{"compound": "(100) facet of HfF4", "system": "reaction Hf* + 4 F* + 2 Htfac(g) → Hf vacancy + HfF2(tfac)2(g) + 2 HF(g) (tfac = trifluoroacetylacetonate) at a top Hf atom (originally bonded to 6 F), 1.52 nm² slab cell", "method": "r²SCAN+rVV10", "remark": "this method missed its lab check on which materials etch", "overall reaction energy per atom removed [eV]": 3.10}
{"compound": "sapphire (Al2O3)", "system": "C-Y pair (C_Al–Y_Al), charge +2, spin 1/2, about C1 symmetry, nucleus: Al with 6 O at 1.82 to 2.00 Å, 1.82 Å from the atom with the most spin", "method": "r²SCAN on HSE06 geometries", "quadrupole coupling eQVzz/h of ²⁷Al [MHz]": -4.60, "net spin on the atom (in its Voronoi cell) [electrons]": -0.006}
{"compound": "monoclinic ZnGaInO4", "space_group": "#10", "system": "Hf-O pair (Hf_In–O_i), ordered cation arrangement, at the In site with 6 O nearest neighbours, mean distance 2.19 Å, net magnetization 1 μB in charge state +2 and 0 μB in charge state +1", "method": "HISS", "remark": "such values missed their lab check", "emission width at 0 K (electron capture at charge +2) [eV]": 0.57}
{"compound": "the reaction Ir(CH2CHCHCH2)(Cp)* → Ir(cyclo[CCHCHCHCH])(CH2CHCHCH2)* + H* on Ir(211) precovered with 7.7 O per nm²", "system": "1.82 nm² cell", "method": "harmonic transition-state theory on rev-vdW-DF2", "remark": "this method missed its lab check on clean surfaces' barriers; may be too fast, as any rise to the separated fragments isn't counted", "log10 of the forward rate constant in s⁻¹ (200 °C)": 1.9, "log10 of the forward rate constant in s⁻¹ (300 °C)": 3.7, "log10 of the forward rate constant in s⁻¹ (400 °C)": 5.1, "log10 of the reaction probability per collision from the gas (300 °C, if the layer doesn't block it)": 0.0}
{"compound": "amorphous 3:1:1 indium-gallium-zinc oxide", "system": "O atom (bonded to 3 In and 1 Ga at 2.07 to 2.57 Å), quenched, defect-free, sample ID 7", "method": "r²SCAN with semicore states", "remark": "such values missed their lab check; a learned potential made the glass; the sign means little, as η is near 1", "quadrupole coupling C_Q of ¹⁷O [MHz]": 3.16}
{"compound": "interfacial As-vacancy–H complex in the coherently strained In0.5Ga0.5As/InP(001) heterostructure", "system": "at a depth of 0.8 Å in the In0.5Ga0.5As from interface 1", "method": "HISS", "remark": "one site in one model; shallow levels aren't counted; its depth differs with its charge", "stable charge with the Fermi level at the VBM of In0.5Ga0.5As [e]": 2, "stable charge with the Fermi level at the CBM of In0.5Ga0.5As [e]": 0.00}
{"compound": "alpha-quartz SiO2", "space_group": "P3221", "system": "Hf on Si's site next to Zr on Si's site, charge +1, spin 1/2, about C1 symmetry, nucleus: O with 1 Si at 1.62 Å and 1 Zr at 1.93 Å, 2.48 Å from the atom with the most spin", "method": "PBEsol on HSE06 geometries", "isotropic ¹⁷O hyperfine coupling a [MHz]": -16.0, "axial ¹⁷O hyperfine coupling b (A∥ = a + 2b) [MHz]": -19.4, "quadrupole coupling eQVzz/h of ¹⁷O [MHz]": -2.13, "net spin on the atom (in its Voronoi cell) [electrons]": 0.120}
{"compound": "the reaction SiH3N(CH3)2* → N(CH3)2* + SiH3* on Co/Si-terminated CoSi(100) precovered with 13.7 Si per nm²", "system": "1.17 nm² cell", "method": "harmonic transition-state theory on r²SCAN+rVV10//rev-vdW-DF2", "remark": "the same calculation in rev-vdW-DF2 missed its lab check on clean surfaces' barriers; the slab's lower magnetic state isn't used; may be too fast, as any rise to the separated fragments isn't counted", "log10 of the forward rate constant in s⁻¹ (200 °C)": 8.0, "log10 of the forward rate constant in s⁻¹ (300 °C)": 8.8, "log10 of the forward rate constant in s⁻¹ (400 °C)": 9.3, "log10 of the reaction probability per collision from the gas (300 °C)": -0.6}